First-principles data

Calculations on the 180° domain wall on (010) in polar orthorhombic (Pca21) Hf0.964Si0.036O2 (with the tetragonal pattern reversed and the polar layers in register, which is locally Pbca, one random arrangement of 168 sites) with HSE06 on r2SCAN+rVV10 geometries (remark: not checked against measurements) yield a σDW of 4 mJ/m² and an average one-step migration barrier of a flat domain wall, O confined to its cation tetrahedron of 451 mJ/m². With DFT-r2SCAN, we obtain for a Ga atom (bonded to 4 O at 1.81 to 1.92 Å) in amorphous Ga-Zn oxide (Ga:Zn = 2:1) (defect-free, quenched sample 8) (remark: such values missed their lab check; a learned potential made the glass) a ⁷¹Ga NMR quadrupolar coupling parameter C_Q of -23.3 MHz and an EFG asymmetry parameter η of 0.55. Calculations on SiICH3/HfSi(210) (Si termination, lattice parameters b < c < a) with rev-vdW-DF2 (remark: this method missed its lab check) yield a formation energy with CH4(g), SiH4(g), HI(g) and H2(g) as reference species of -1.77 eV. With DLPNO-CCSD(T)/CBS//B3LYP-D4 plus ωB97M-V/SMD solvation, we obtain for the aqueous reaction H2O2 + Si(OH)3(Si(OH)3) → H2O + Si(OH)3(OSi(OH)3) (undissociated molecules at 1 mol/L in pure water, no explicit solvent) (remark: checked against only a few measurements) a reaction Gibbs energy ΔrG at 25 °C of -601.1 kJ mol⁻¹. With DFT-PBEsol, we obtain for polar orthorhombic (Pca21) HfO2 with Sc on 12.5% of the cation sites and W on 6.25% of the cation sites (stress-free, one quasi-random Hf26Sc4W2O64 cell) a ⟨ε^S⟩, static relative permittivity of 24.0, a κ along the long axis a (static, fixed strain) of 20.7, a strain-clamped static dielectric constant εbb of 26.7 and an ε33^S (static, polar axis c) of 24.5. Calculations on a Hf atom (bonded to 7 O at 2.01 to 2.37 Å; 4.6 Å from the defect's centre; 0.3 Å into the amorphous HfO2 from the interface) at interstitial H (charge +1; 1.3 Å into the amorphous HfO2 from the interface) in a stack of a-HfO2/a-SiO2 stack with r2SCAN ΔSCF on HSE06 geometries (remark: atoms' shifts narrowly missed their lab check; one small model of the interface; includes a wider rearrangement of the stack; the frozen core made Hf's shifts 21% too large in test molecules) yield a ΔEB(Hf 4f) referenced to the average line position inside the a-HfO2 layer without the defect of 1.01 eV. With RPBE on rescaled rev-vdW-DF2 geometries, we obtain for substitutional Sc at the Al site 2.7 Å below the Al-terminated γ-TiAl(110) surface (hkl relative to the axes of the 4-atom unit cell) (remark: the same calculation in rev-vdW-DF2 missed its lab check on pure metals) a formation energy of substitutional Sc on the Al site (referenced to the elemental solids) of 1.51 eV and a segregation energy E_seg with respect to the same type of site at a depth of 5.5 Å (negative if this site is favoured) of -0.06 eV. With transition-state theory on PBEsol with r2SCAN+rVV10's prefactor, we obtain for a single Pt atom adsorbed on Cu(100) at a biaxial strain of −3% (remark: not checked against measurements; the prefactor is assumed, and may be tenfold off) an adatom-surface atom exchange rate per path at 25 °C of 1.1e-05 s⁻¹, an adatom-surface atom exchange rate per path at 100 °C of 0.035 s⁻¹, an adatom-surface atom exchange rate per path at 250 °C of 320 s⁻¹ and an adatom-surface atom exchange rate per path at 400 °C of 52000 s⁻¹. With r2SCAN-D4//ωB97X-D3(BJ), we obtain for gaseous PMe2(NiPr2) (name: (diisopropylamino)dimethylphosphine) (remark: not checked against measurements) an ionisation energy (vertical) of 7.45 eV and an adiabatic ionization energy of 6.74 eV. Calculations on near-interface N_O plus H in an a-HfO2/a-InGaZn4O7 stack (0.5 Å deep in a-InGaZn4O7, measured from interface 1) with DFT-HSE06 (remark: one site in one model; the defect moves or rebonds away from this site; its depth differs with its charge; the passivant doesn't stay bonded at the defect; includes a wider rearrangement of the stack; not checked against measurements) yield a H binding energy with EF at the valence band edge of a-InGaZn4O7 (free-atom reference, positive = bound) of 4.66 eV and a binding energy of H relative to a free H atom (positive if bound), Fermi level at midgap of amorphous InGaZn4O7 of 3.42 eV. With ωB97M-V/SMD//B3LYP-D4 with 12 explicit outer waters, we obtain for the solution-phase equilibrium C7H4O3²⁻ + [Co(H2O)6]²⁺ ⇌ [Co(C7H4O3)(H2O)4]⁰ + 2 H2O (solvent: water) (ligand, in any protonation state: salicylate) (remark: this method missed its lab check; the method's mean absolute error on like measurements is 2.5 log units) a log K for binding at 25 °C of 10.3 and a standard reaction Gibbs energy at 25 °C of -59.0 kJ mol⁻¹. Calculations on Ag on Zn's site next to interstitial H in wurtzite ZnO (space group P63mc) (charge +1, spin 1/2, about Cs symmetry, nucleus: Zn with 4 O at 1.96 to 2.01 Å, 3.76 Å from the atom with the most spin) with DFT-HSE06 (remark: sensitive to the k-mesh; the isotropic part lacks core polarization) yield an isotropic hyperfine coupling constant of ⁶⁷Zn of -4.67 MHz and an axial component (A∥ − A_iso)/2 of the ⁶⁷Zn hyperfine tensor of 1.24 MHz. With rev-vdW-DF2//r2SCAN+rVV10, we obtain for the etch step (*Si)(*SiH)2Si• + SF4(g) → (*Si)(*SiH)2SiF + SF3(g) (the dangling bond taking F from SF4) on H-covered Si(110) with one adatom bound to each topmost Si (periodic slab with a lateral area of 1.25 nm²) (remark: not checked against measurements) a pre-reaction adsorption energy (negative = favorable) of -0.45 eV and an adsorbed product complex energy with respect to the isolated reactants of -1.94 eV. With r2SCAN-D4//ωB97X-D3(BJ), we obtain for the mono-THF adduct Mo(CO)5(thf) dissociating in the gas phase to Mo(CO)5 and free tetrahydrofuran (thf: tetrahydrofuran) (remark: not checked against measurements) an energy required to break the bond at T = 0 K of 1.13 eV. Calculations on chromium substituting for tin in rutile tin dioxide (charge 0, spin 1, about D2h symmetry, nucleus: Cr with 6 O at 1.93 to 1.96 Å, part of the defect and with the most spin) with r2SCAN on HSE06 geometries (remark: transition-metal guests' couplings missed their lab check; the orbital term is left out, and may be large; in a test radical the isotropic part was over 25% off the all-electron value) yield an anisotropic hyperfine constant b of ⁵³Cr (A∥ = a + 2b) of -8.36 MHz. With HSE06 on r2SCAN geometries, we obtain for a Ga atom (bonded to 5 O; 3.40 Å from the defect) at an O vacancy holding two H (charge 0; as two H on metals; the missing O was bonded to 3 Ga and 1 Zn; nearest metals Ga at 1.7 Å, Ga at 2.0 Å, Ga at 2.4 Å, Zn at 2.7 Å and Ga at 3.5 Å) in amorphous In-Ga-Zn oxide (In:Ga:Zn = 1:4:1) (remark: such values missed their lab check; a learned potential made the glass) a ⁷¹Ga NMR quadrupolar coupling parameter C_Q of 19.7 MHz. With DFT-r2SCAN, we obtain for Ge on Si's site next to a vacancy of O in alpha-quartz SiO2 (space group P3221) (net spin 0 μB at charge +2 and 1 μB at charge +1) (remark: one charge is never the lowest (negative U); an unsure charge correction; such energies were too low in their lab check) a vertical transition energy for radiative electron capture, initial charge state +2 of 2.27 eV and a Franck-Condon photoionization energy for hole release from charge +2 of 4.34 eV. With rev-vdW-DF2, we obtain for the reaction Ir(EtCp)(CO)2* → Ir(EtCp)(CO)* + CO* on Ir(111) precovered with 5.6 NH per nm² (simulation cell of 1.61 nm² in the surface plane) (remark: this method missed its lab check on clean surfaces' barriers; the layer rearranges into a higher form than its reference, and a lower one may exist; an adsorbate's ring lies on the surface, and has nearly left its metal; the layer has a lower arrangement that the search missed; the barrier may be too high, as the path starts above the reactants' lowest state; the search may have missed a lower arrangement of the layer) an activation energy from the adsorbed reactant of 1.03 eV. With r2SCAN-D4//ωB97X-D3(BJ), we obtain for the reactant complex of the gas-phase ligand exchange Ti(N(CH3)2)3Cp + Zn(C2H5)2 → Ti(N(CH3)2)2(C2H5)Cp + Zn(N(CH3)2)(C2H5) (singlet) (remark: not checked against measurements) a relative enthalpy at 298 K (vs. separated reactants) of -34.1 kJ mol⁻¹. With HSE06 on r2SCAN geometries, we obtain for an H atom (neighbours Zn at 1.64 Å (which has 3 O), Ga at 2.02 Å (4 O); nearest O at 2.39 and 2.65 Å) at an O vacancy with one H 3.1 Å away (charge -1; as H on metal; the missing O was bonded to 1 In, 1 Ga and 2 Zn; the metals nearest to the vacant site are In at 1.7 Å, In at 2.1 Å, Zn at 2.2 Å, Ga at 2.7 Å and Zn at 3.2 Å) in amorphous phase of In-Ga-Zn-O with 1:1:2 cation stoichiometry (remark: such values missed their lab check, which had only other elements; a learned potential made the glass; metals trap two of the electrons, and in HSE06 such forms are almost never as stable as charge +1; includes a lasting rearrangement of the glass) a ²H QCC (C_Q) of 0.059 MHz and an EFG asymmetry parameter η of 0.25. Calculations on one impact of a neutral 25 eV Ar atom on bare a-Al2O3 surface (perpendicular impact, aimed 0.79 Å laterally from an O atom 0.6 Å beneath the top and 0.88 Å from an Al atom 1.2 Å beneath the top, 0 K slab, at the instant of greatest force on the projectile) with PBEsol on r2SCAN geometries (remark: not checked against measurements; one trajectory, not a mean; a learned potential made the glass) yield a potential energy with respect to the substrate at rest and the projectile at infinite separation of 13.12 eV. With PBE0-D3(BJ)//ωB97X-D3(BJ), we obtain for gas-phase ligand exchange between TaI5 and SiCl4 to form TaClI4 and SiCl3I (remark: not checked against measurements) a reaction enthalpy ΔHr (298 K) of 3.9 kJ mol⁻¹. Calculations on a pair made of beryllium substituting for aluminum and hafnium substituting for aluminum in wurtzite aluminum nitride (lowest-energy structure taken separately for each charge) with DFT-HSE06 (remark: not checked against measurements) yield a relaxation volume in charge state 0 of 3.0 Å^3, a rate of change of formation energy with (001) in-plane biaxial tensile strain at charge 0 of -140 meV/%, a dE_f/dε for uniaxial stress ∥ [100] (ε > 0 in tension, q = 0, min. over orientations) of -51 meV/% and a rate of change of the formation energy with uniaxial-stress tensile strain along [100], q = 0, highest value over orientations of -48 meV/%. With HSE06 on r2SCAN geometries, we obtain for a Ga atom (bonded to 4 O at 1.81 to 1.89 Å) in amorphous In-Ga-O with In:Ga = 1:5 (defect-free, melt-quenched sample 8) (remark: such values missed their lab check; a learned potential made the glass) a ⁷¹Ga NMR quadrupolar coupling parameter C_Q of 14.0 MHz.